{"compound": "the reaction Cu(hfac)(cod)* → Cu(CF3C(O)CC(CF3)O)(cod)* + H* on Cu(111)", "system": "cod: 1,5-cyclooctadiene, hfac: hexafluoroacetylacetonate", "method": "rev-vdW-DF2", "remark": "this method puts whole depositions too far uphill", "reaction energy with each species adsorbed separately [eV]": 0.31}